| crystal | symmetry | case | method | remark | result |
|---|---|---|---|---|---|
| InGa2TeSe2 | P3m1 | at 1 GPa | vdW-DF2 | doubtful: the gap is so narrow that the bands may be crossed or inverted | calculated smallest direct gap 0.098 eV |
| Na2Li2TiS2O2 | C2/m | at 12 GPa | PET-OMat-S (machine-learned potential) | - | volume 12.0 Å³ per atom |
| TiRuAl2 | F-43m | +0.75% biaxial strain in the (111) plane | ωB97X | - | calculated band gap 4.50 eV |
| In6Se5 | C2/m | - | r2SCAN meta-GGA | without LO-TO splitting | top optical phonon 141 cm⁻¹ |
| ErCu2As2 | P-3m1 | at the lattice parameters of UCu2As2 | HSE06 hybrid DFT | - | density of states within about 0.2 eV of the Fermi level 0.366 states/eV per atom; spin polarisation near the Fermi level 0.18 %; largest spin moment on one atom 3.010 μB |
| Sr4AuIn3 | Pmm2 | - | SevenNet-0 (machine-learned potential) | - | energy of formation -0.54 eV per atom |
| Ti6RuTeSe | P-62m | - | PET-OMat-S (machine-learned potential) | - | bulk modulus 122 GPa |
| La2Pd4Pt2Al | C2/m | - | r2SCAN meta-GGA | - | mean distance from the Al site to its 6 nearest neighbours 2.521 Å |
| LaYO3 | P3m1 | - | DFT (PBEsol) | - | volume 14.6 Å³ per atom |
| Ta5Au7 | C2/m | at the lattice parameters of V5Au7 | TM | - | density of states within about 0.4 eV of the Fermi level 0.685 states/eV per atom |
| Zr2N | I41/amd | - | HSE06 hybrid DFT | - | density of states within about 0.2 eV of the Fermi level 0.316 states/eV per atom |
| C6H6In2F2O4 | P-1 | at 0.5 GPa | AK13 | - | calculated band gap 3.88 eV |
| TaMoFe4 | P-3m1 | - | r2SCAN meta-GGA | - | net moment 1.59 μB per atom |
| C8H10N2O3 | Cc | at 4 GPa | PET-OMat-S+D3(BJ) (machine-learned potential) | - | lowest optical phonon at the zone centre (negative if imaginary) 65.53 cm⁻¹ |
| Hf2VS6 | R-3 | -3% biaxial strain in the (0001) plane | HSE06+D3(BJ) | - | largest spin moment on one atom 1.048 μB |
| MgSrO4 | C2/m | at 12 GPa | TASK | - | calculated band gap 3.44 eV |